DFT results

Q: What does rev-vdW-DF2 give for the reaction Rh(MeCp)* → Rh* + (MeCp)* on Rh(211)?
A: The Rh-C bond length in the transition state (breaking bond) is 2.87 Å, the ν‡ (magnitude of the imaginary frequency, fixed slab) is 27 cm^-1, the Q_ads^TS (Bader, net) is -0.16 e and the zero-point vibrational energy correction to the forward reaction barrier is -0.02 eV.